First-principles data

Compound	Space group	Case	Functional	Result
(010) Ti$_5$WGe$_2$Si$_2$ surface	Cmmm, orthorhombic	6.5 Å slab	HSE06 hybrid DFT	workfunction 3.92 eV
Zr$_3$O	-	slab cut parallel to the (11$\bar{2}$0) plane, roughly 11 Å in thickness, outermost Zr sites occupied by Sn	r2SCAN meta-GGA	DOS within ~0.2 eV of E$_F$ 0.527 states/eV per atom